| crystal | space group | system | method | remark | result |
|---|---|---|---|---|---|
| Ti₃TaC₂ | P6₃/mmc | F on the C site, 1 out of 16 | SevenNet-0 (machine-learned potential) | - | substitutional energy -2.51 eV |
| MnFePd₃Ni₃ | P4mm | neutral Fe-on-Ni antisite (next to 2 Fe, 2 Mn, 6 Ni and 2 Pd), supercell of 32 atoms | r2SCAN meta-GGA | - | average DOS within approximately ±0.4 eV of the Fermi level 0.550 states/eV per atom; electron spin polarization in an energy window around E_F -46.95 %; total spin moment per cell 43.18 Bohr magnetons; highest spin magnetic moment among all atomic sites 4.062 Bohr magnetons |
| MgYSc₄ | P4/mmm | - | MS1 | - | average DOS within approximately ±0.2 eV of the Fermi level 1.533 states/eV per atom |
| CaMgSb₂ | - | film, in (100) orientation,, thickness ≈ 9 Å, indexed as {100} in the underlying tetragonal cell, Cd substituted for the outermost Mg | r2SCAN meta-GGA | - | electron affinity (EA) 3.87 eV |
| PbO₂ (plumbic oxide) | Pnma | Sn on the Pb site, 1 out of 8 | OFR2 | doubtful: it includes the strain energy of another functional's geometry | substitutional energy -2.02 eV |
| ordered Sr₂Sn₀.₅Si₀.₅O₄ | F222 | - | AM05 | - | hole effective mass m_h* harmonically averaged over directions 2.683 mₑ; mixing enthalpy with respect to Fddd Sr₂SiO₄ and Fddd Sr₂SnO₄ 25.83 meV atom⁻¹ |
| ordered In₀.₈Al₀.₂P₀.₄Sb₀.₆ (010) | Cm | 8.7 Å thin film | EV93 | - | electron affinity (EA) 3.33 eV |
| VB | P21/m | - | r2SCAN meta-GGA | - | average DOS within approximately ±0.4 eV of the Fermi level 0.307 states/eV per atom |